DFT results

triclinic TiCsSeS$_{2}$(1 0 0) surface [P$\bar{1}$, no. 2], thickness t = 21.5 Å / AM05 / electron affinity χ 3.92 eV
tetragonal BeSr$_{3}$N$_{2}$O(1 1 0) surface [P4/mmm, no. 123], thickness t = 5.3 Å / r2SCAN+rVV10 / electron affinity χ 1.69 eV